decomposition of chemisorbed or physisorbed SiCl2I to surface-bound SiClI and Cl on Ni/Si-terminated NiSi(111) by optB88-vdW//rev-vdW-DF2 (remark: not checked against measurements; the surface itself rearranges; a bond is so stretched that an adsorbate may be little more than its pieces) -> reaction energy (each species adsorbed separately) -0.61 eV
the reaction SiHF3* → SiHF2* + F* on Ir(211) by r²SCAN+rVV10//rev-vdW-DF2 (remark: not checked against measurements) -> reaction energy (each species adsorbed separately) -0.23 eV
amorphous Si3N4 with 4.3 NH2 and 4.3 NH per nm², carrying the product of N-H* + Ru(C6H6)(chd) → N-Ru(C6H6)(chd·H)*, reaction Ru(C6H6)(chd·H)* + H2 → RuH(C6H6)(chd·H)* + H* (with that H on an atom that held the fragment), slab cell with a surface area of 1.16 nm² by optB88-vdW//r²SCAN+rVV10 (remark: not checked against measurements; its edge-sharing tetrahedra may be unusually reactive; one patch of a glass that a learned potential made; the precursor's own reaction is doubtful; the slab has a lower form) -> reaction energy (from the separated reactants to the adsorbed products) -0.38 eV
hydrogenated amorphous silicon carbonitride (SiCN:H) with 21% H (modelled as Si46N32C26H28), reaction Si-C + NH3 → Si-NH2 + H-C of one molecule with one Si-C bond, at one 1.91 Å bond picked as typical, with the attacked Si bonded to 2 N and 2 C, and the leaving C to 4 Si at angles of 98°, 118° and 137° to the bond by rev-vdW-DF2 on r²SCAN+rVV10 geometries (remark: the same calculation in r2SCAN+rVV10 missed its lab check on reaction energies; the glass is a bond-switching model; other bonds change too; this glass's gap and easiest reactions may be those of defects) -> reaction energy (from the free gas and the empty glass, negative if favourable) 0.89 eV
reaction PhEt* → cyclo[C(CHCH3)CHCHCHCHCH]* + H* on Ru(10-11), PhEt: ethylbenzene by RPBE//rev-vdW-DF2 (remark: not checked against measurements) -> reaction energy (each species adsorbed separately) -0.51 eV
HF* → F* + H* on F-precovered Mo(110) (10.7 F atoms/nm²), lateral cell area: 1.12 nm² by r²SCAN+rVV10//rev-vdW-DF2 (remark: not checked against measurements; an adsorbed state may be short-lived; the layer rearranges into a higher form than its reference, and a lower one may exist; the layer has a lower arrangement that the search missed) -> reaction energy (each species adsorbed separately) -1.24 eV
bare silicon (001) wafer surface, 2×1 reconstructed, reaction SiHCl3(g) → SiCl3* + H* (dissociative adsorption; SiCl3 goes to the Ge atom and H to the Si atom) at neighbouring atoms of two dimers in one row (bare Si and bare Ge), lateral cell area of 2.36 nm² by RPBE//r²SCAN+rVV10 (remark: not checked against measurements; the path was followed in a higher electronic state) -> reaction energy (from the separated reactants to the product) -0.89 eV
SiHBr2_ads → SiBr2_ads + H_ads on silicon-terminated Mo3Si(110) by optB88-vdW//rev-vdW-DF2 (remark: not checked against measurements) -> reaction energy (each species adsorbed separately) 0.29 eV